DFT results

With r2SCAN+rVV10 with HSE06 band edges, we obtain for P on S's site in 1T-HfS2 in P-3m1 an ε(0/-1) − E_v of 0.59 eV and an E_c − ε(0/-1) of 1.27 eV.
Calculations on the (010) face of C18H32MnN2O8P2 in P-1 (H termination above H, CH (out of CH2O), 2 H (out of C2H3), H, C2H (out of C2H3), CO, HO (out of CH2O), H, P and 2 H, from the bulk band edges) with HSE06 yield an electron affinity of 2.78 eV.
Calculations on chlorine at the sulfur position (Cl(S)) in Ag4Rb2S3 in C2/m (crystallographic site 4i, (x, y, z) = (0.36, 0, 0.46)) with DD-RSH-CAM yield an ε(+1/0) − E_v of 1.37 eV and an E_c − ε(+1/0) of 0.02 eV.
Calculations on zinc on the sulfur site (Zn(S)) in 15R-ZnS (3a (0, 0, 0.32), allowed μ_i giving the lowest defect ΔH_f) with r2SCAN with HSE06 band edges (remark: further charges may be stable) yield a formation energy at the VBM for charge state +2 of -0.46 eV, a formation energy at the VBM for charge state +1 of 1.22 eV, a formation energy at the VBM for charge state 0 of 3.14 eV, a formation energy at the VBM for charge state -1 of 5.90 eV, a formation energy at the VBM for charge state -2 of 9.12 eV and a formation energy at the VBM for charge state -3 of 13.00 eV.
Calculations on the (001) surface of breyite (CaSiO3) in P-1 (ending in 2 O over O, from the bulk band edges) with HSE06 yield an electron affinity of 0.72 eV.
With r2SCAN+rVV10, we obtain for the (10-2) face of C8H8Cu2N8 in P2_1/c (N (out of CNH) termination above CH (out of CNH) and H, from the bulk band edges) a valence band maximum below the vacuum level of 5.97 eV.
With r²SCAN, we obtain for the Gd_Sn–Sn_Gd double antisite in pyrochlore Sn2Gd2O7 (charge: 0) a site-exchange energy for two neighboring atoms of 3.24 eV.
With r2SCAN with HSE06 band edges, we obtain for lithium at the copper position (Li(Cu)) in Cu3PS4 in Pmn2_1 (2a (0, 0.15, 0), allowed μ_i giving the lowest defect ΔH_f) (remark: further charges may be stable) a defect formation energy with E_F halfway between the VBM and CBM of 0.03 eV.
Calculations on Al on Zn's site next to a vacancy of Ga in InGaZnO4 in P2/m (an ordered alloy) with HSE06 (remark: Al_Zn–v_Ga can rearrange into a lower defect) yield a metastable ε(0/-1) − E_v of 1.25 eV and a metastable E_c − ε(0/-1) of 1.73 eV.
Calculations on yttrium at the thorium position (Y(Th)) in ThBaBr6 in Pmma (at the allowed chemical potentials that minimize its formation energy) with r2SCAN+rVV10 with HSE06 band edges (remark: further charges may be stable) yield a formation energy at the VBM for charge state 0 of 1.60 eV and a formation energy at the VBM for charge state -1 of 2.58 eV.
Calculations on the (001) surface of LaAuSb2 in P4/nmm (ending in half a plane of Sb over La) with r2SCAN+rVV10 yield a surface energy σ of 1.01 J m⁻².
With r²SCAN, we obtain for F on O's site next to Hf on Ga's site in β-Ga2O3 in C2/m a relative energy of the most stable configuration found at 3.64 Å separation (q = +2, closest pair set to zero) of -0.13 eV.
With r2SCAN with HSE06 band edges, we obtain for fluorine at the oxygen position (F(O)) in ZnTiB2O6 in P2_1/c (crystallographic site 4e, x/a = 0.06, y/b = 0.67, z/c = 0.9) (remark: further charges may be stable) a zero-phonon line energy E_ZPL for capture of a hole by the defect with charge 0 of 3.35 eV, a Franck–Condon relaxation energy on hole trapping by the 0 charge state of 0.80 eV, an average phonon energy for hole capture in charge state 0 of 104 meV, a Huang–Rhys factor S (lower bound, hole capture, q = 0) of 7.7, a classical nonradiative hole-trapping barrier (defect charge 0 before capture) of 2.03 eV and a peak emission energy E_em for hole capture at charge 0 (if radiative) of 2.55 eV.
With r²SCAN, we obtain for the (001) surface of MnP-type MoAs in Pnma (ending in As over Mo) a displacement of surface arsenic atoms away from the middle of the slab of 0.05 Å.
Calculations on the (110) face of layered perovskite Ti2Ca3O7 (O (out of CaO) termination above Ca (out of CaO) and O, from the bulk band edges) with HSE06 yield an electron affinity of 2.80 eV.
Calculations on yttrium at the zirconium position (Y(Zr)) in ferroelectric orthorhombic ZrO2 (at the allowed chemical potentials that minimize its formation energy) with r2SCAN with HSE06 band edges yield a defect formation energy with E_F halfway between the VBM and CBM of -0.02 eV.
With r²SCAN, we obtain for interstitial magnesium diffusion in BeO in P6_3mc (wurtzite, q=+2) (remark: In r2SCAN a form with the displaced host atom further from the guest, or the host further rearranged, lies up to 0.2 eV below the lowest compact form) a migration barrier in the (0 0 1) plane of 1.03 eV and an upper limit on E_mig for 3D diffusion of 1.50 eV.
With r²SCAN, we obtain for the (001) face of RhCrTi2 in P4/mmm (Rh termination above Ti) an electron work function of 4.03 eV.
Calculations on copper on the germanium site (Cu(Ge)) in wurtzite-stannite CdCu2GeS4 with HSE06 (remark: further charges may be stable) yield an ε(-1/-2) − E_v of 0.99 eV and an E_c − ε(-1/-2) of 0.68 eV.
With r2SCAN+rVV10, we obtain for the (10-2) face of monoclinic MnSb2S4 in C2/m (S termination above S, S and Sb) a displacement of surface sulfur atoms away from the middle of the slab of 0.14 Å.
Calculations on the (001) face of D0a Ni3Mo (2 Ni termination above MoNi) with r²SCAN yield an electron work function of 4.88 eV.
With r²SCAN, we obtain for the (10-10) face of CaCu5-type Pt5Sr (half a layer of SrPt termination above Pt) an electron work function of 3.25 eV.
With r²SCAN, we obtain for the (001) face of In3CuP2S2 in P-4m2 (half a layer of Cu termination above S) a displacement of surface copper atoms away from the middle of the slab of -1.02 Å.
Calculations on the (110) face of zircon-type VScO4 (2 O termination above ScV) with r²SCAN yield an E_SS − E_V (filled surface states) of 0.14 eV and an azimuthally averaged tensile surface stress of 1.5 N/m.